DFT results

Task: estimate the r2SCAN result for an In atom (bonded to 4 O at 2.02 to 2.10 Å) in amorphous In-Ga mixed oxide with a molar In-to-Ga ratio of 1:2 (no defects, quench #7) (remark: such values missed their lab check, which had only other elements; a learned potential made the glass).
Answer: quadrupole coupling C_Q of ¹¹⁵In -287 MHz and field-gradient asymmetry η 0.65